According to PBEsol on r2SCAN geometries, Nb_i diffusion in Mo3Si (Pm-3n) (remark: not checked against measurements) has a 3D migration barrier of 1.56 eV, a dissolution energy of Nb at the rate-limiting saddle point (reference: bulk niobium) of 8.89 eV, an energy cost of the true interstitial over the most stable form, where it replaces a host atom on its site of 1.03 eV and a diffusion barrier between interstitial sites, excluding paths that rest on a host atom's site of 0.99 eV. According to RPBE, diffusion of the interstitial F along the Σ3 (112)[1-10] symmetric tilt grain boundary in CsCl-type RhAl (remark: not checked against measurements) has a migration activation energy Ea,m parallel to [1-10] of 1.06 eV, a migration activation energy Ea,m parallel to [11-1] of 1.37 eV, a minimum migration barrier over directions, relative to the bulk value of 0.53 eV and a migration barrier in the easiest direction minus the bulk's, plus the segregation energy of -0.84 eV.